{"compound": "LiCa5Mg9P9S", "space_group": "P3m1", "system": "gap: G0W0, wavelength: 589, thickness: 500", "method": "r2SCAN with independent particles and G0W0's gap, at 589 nm", "refractive index at 589 nm, if that lies below the direct gap": 2.62, "birefringence at 589 nm, if that lies below the direct gap": 0.043}
{"compound": "3R-CuFeO2", "system": "(01-12) surface", "method": "r2SCAN+U", "ionization potential [eV]": 5.01}
{"compound": "zinc beryllium nitride ZnBe2N2", "space_group": "R-3m", "method": "DFT-r2SCAN", "shear modulus [GPa]": 50, "Young's modulus [GPa]": 136}
{"compound": "TaRe", "space_group": "Pm-3m", "method": "DFT-r2SCAN", "volume [Å³/atom]": 16.2}